At the DFT-r2SCAN level, the (11-20) surface of Sr2CN2F2 (P-3m1) (10.0 Å film) shows an electron affinity χ of 0.79 eV.
According to HISS, an atomically thin sheet of VTe₂H (R3m) (3 layers) has an electron affinity χ of 3.82 eV.
According to WC, a (112̄0) slab of ordered Mg₀.₄Zn₀.₆S₀.₆Te₀.₄ (R3m) (8.2 Å film) has an electron affinity χ of 3.15 eV.
According to HISS+SOC, a (110) slab of ordered PbS₀.₂₅Se₀.₅Te₀.₂₅ (P4/mmm) (6.2 Å film) has an electron affinity χ of 3.39 eV.
According to r2SCAN+rVV10, a sheet of PbCdI4 (C2/m) (2 layers) has an electron affinity χ of 3.81 eV.
At the mBEEF level, the (010) surface of Li3TaO4 (C2/m) (4.6 Å film) shows an electron affinity χ of 4.85 eV.
According to r2SCAN+D3(BJ), the (001) surface of Ba2Si (Pnma) (10.0 Å film) has an electron affinity χ of 1.75 eV.
At the DFT-HSE06 level, the (110) surface of PbSn2SSe2 (I4/mmm) (5.9 Å film) shows an electron affinity χ of 2.92 eV.
At the DFT-PBEsol level, the (11-20) surface of BeCdZnTe3 (P3m1) (4.3 Å film) shows an electron affinity χ of 3.10 eV.
At the DFT (LDA) level, the (010) surface of CoAsS (Pca21) (5.5 Å film) shows an electron affinity χ of 4.67 eV.
According to DFT-r2SCAN, a (100) slab of MnZn₂N₃ (Cmc2₁) (9.4 Å film) (remark: not the ground state) has an electron affinity χ of 4.28 eV.
At the r2SCAN+D3(BJ) level, an atomically thin sheet of ordered Hf₀.₇₅Ti₀.₂₅Se₂ (R3̄m) (1 layer) shows an electron affinity χ of 5.25 eV.
According to DFT-HSE06, the (010) surface of MgTe (Pmmn) (7.0 Å film) has an electron affinity χ of 3.10 eV.
According to DFT-r2SCAN, a (110) slab of silver aluminum oxide (I4̄2d) (10.5 Å film) has an electron affinity χ of 4.72 eV.
At the DFT-PBEsol level, a (110) slab of cadmium silicon phosphide (I4̄2d) (14.0 Å film) shows an electron affinity χ of 4.43 eV.
At the DFT-r2SCAN level, a (100) slab of BaCaZnP₂ (Cmc2₁) (4.2 Å film) shows an electron affinity χ of 1.29 eV.
At the DFT-r2SCAN level, a (112̄0) slab of CsReCl₆ (R3̄) (4.7 Å film) shows an electron affinity χ of 6.19 eV.
According to DFT-r2SCAN, a sheet of InGa3Se4 (remark: doubtful) has an electron affinity χ of 3.95 eV.
At the DFT-HSE06 level, a (010) slab of LuWO₄ (P2/c) (11.0 Å film) (remark: doubtful) shows an electron affinity χ of 3.25 eV.
At the HISS level, the point defect S_Te (3-fold site) in a sheet of antimony(III) telluride (1 in 36) (remark: doubtful) shows an electron affinity χ of 4.30 eV.
At the HSE03 level, a (112̄0) slab of Y₂ScAlO₆ (R3̄) (10.9 Å film) shows an electron affinity χ of 1.88 eV.
According to DFT-HSE06, a (110) slab of distrontium silicide (Pnma) (4.3 Å film) (remark: doubtful) has an electron affinity χ of 1.92 eV.
According to DFT-PBEsol, a (100) slab of BaEr₂NiO₅ (Immm) (5.5 Å film) (remark: doubtful) has an electron affinity χ of 3.15 eV.
According to DFT-HSE06, a (001) slab of BeTlBr₃ (C2/m) (21.7 Å film) has an electron affinity χ of 2.63 eV.